Formula; Space group; Case; Method; Result
Ta₃B₂ (tantalum boride); No. 127; In_{Ta} defect (12-fold site), 1 out of 18; DFT (r2SCAN); energy of substitution 2.45 eV
chalcopyrite MgSiP2; I-42d; Mo substituting for Si, 1 in 16; r²SCAN+rVV10; "total magnetization of the cell 2 μB; largest atomic spin magnetic moment 1.081 μB"